First-principles data

monoclinic hafnium dioxide, substitutional Lu on the Hf site paired with substitutional F on the O site, charge -1, spin 1/2, on the O site with 3 Hf at a mean 2.08 Å, about C1 symmetry, nucleus: Hf with 6 O at 2.07 to 2.28 Å and 1 F at 2.16 Å, with the most spin
functional: HSE06
remark: hardly checked against measurements for such a metal; the orbital term is left out, and may be large; the isotropic part lacks core polarization
¹⁷⁷Hf A-tensor eigenvalue of smallest magnitude: 3.14 MHz
¹⁷⁷Hf A-tensor eigenvalue of intermediate magnitude: -15.2 MHz
¹⁷⁷Hf principal hyperfine coupling constant (largest in magnitude): -22.6 MHz